formula	symmetry	system	theory	remark	net magnetization [μ_B/atom]
MnTe	I-4m2, No. 119	-	r2SCAN+SOC	-	0.0
Ni2PtSc	P4/mmm, No. 123	at 10 GPa	HSE06	-	0.2
VHfSe2Te2	P-6m2, No. 187	-	BEEF-vdW	-	0.2
BaCu3O4	Cmmm	+1.5% uniaxial strain along [001]	sX-LDA	doubtful	0.1
NiLu	Pm-3m, No. 221	lattice fixed to that of ScNi	LDA	-	0.0
Na2MnSnS4	I-4	+2% biaxial strain in the (001) plane	SCAN+rVV10	-	0.0
Ir2MnTa	I-4m2, No. 119	-	PBEsol	not the ground state	0.5
In3CoNi2	Cmmm, No. 65	lattice fixed to that of Ni2AuIn3	HSE06	-	0.3